Calculated properties

compound	space group	theory	heat of formation [eV atom⁻¹]
TiNiSi₄	F222, No. 22	MACE-MPA-0 (machine-learned potential)	-0.29